Calculated properties

[VASP (PBEsol, Makov-Payne)] threefold-coordinated oxygen vacancy adjacent to Al in HfO2 at Δμ(O) = −3.9 eV: relaxation energy of the first electron = 1.03 eV, correlation energy U = 0.276 eV, binding energy = 1.27 eV